formula & space group & case & functional & result & experimental value \\
\hline
PbMgS2 & P3m1 & at 4 GPa & DFT (r2SCAN) & hole effective mass (harmonic mean over directions) 0.586 m0 & - \\
tin selenide (SnSe) & I4/m & - & hybrid DFT (HSE06) & unit-cell parameter a 11.87 Å; cell parameter along the c axis 3.922 Å; crystallographic density D_x 4.753 g/cm³; mean NN distance 2.703 Å; shortest Se–neighbor distance in the first coordination shell 2.703 Å; longest Se bond length in the first coordination shell 3.268 Å & SnSe (orthorhombic distorted rock salt, Pnma): density 6.18 g/cm³ (300 K) \\
GeBr2 & P-3m1 & - & rev-vdW-DF2 & Hill shear modulus 9.92 GPa; Hill-averaged Young's modulus 25.28 GPa; c11 44.14 GPa; c12 12.66 GPa; c13 9.98 GPa & - \\
cubic pyrochlore calcium pyrotantalate & - & +0.8% [111] uniaxial strain & v2-sregTM & calculated minimum direct band gap 2.576 eV & - \\